[r²SCAN] WNiB (P-62m): total magnetic moment per atom = 0.00 Bohr magnetons per atom
[HSE06] Cs2Mg2Be3F12 (P213): theoretical min. direct gap = 9.96 eV